Within r²SCAN+rVV10, Cs2Au2Se3 (C2/c) is found to have a ⟨V_Bader⟩(Cs) of 37.9 Å3, a ⟨V_Bader⟩(Au) of 29.1 Å3 and a ⟨V_Bader⟩(Se) of 32.4 Å3.